Computed values

DFT (r2SCAN) gives epsilon-Ti<sub>2</sub>N a reaction exothermicity with solid nickel of 0.59 eV per Ni atom and a mass of Ni taken up in step 1 relative to initial sample mass of 26.7 %.
DFT (r2SCAN) gives Ta4AlC3 (space group P63/mmc) (remark: the crystal is unstable) a reaction exothermicity with solid nickel of 1.31 eV per Ni atom.